ZrGeC2 [P3m1]
functional: DFT-PBEsol
mean electron mass: 0.51 m_e

In2N [P6_3mc]
functional: DFT-PBEsol
density of states within about 0.2 eV of the Fermi level: 0.233 states/eV per atom